Q: What does PET-OMat-S (machine-learned potential) give for MnAlSn in Pnma, #62 ((001) in-plane biaxial strain of +1.6%, no out-of-plane cell relaxation) (remark: without LO-TO splitting)?
A: The highest zone-center phonon is 341 cm⁻¹.

Task: estimate the HSE06+D3 result for LiScCl4 in P2/m, #10 (remark: without LO-TO splitting).
Answer: highest zone-center phonon 379 cm⁻¹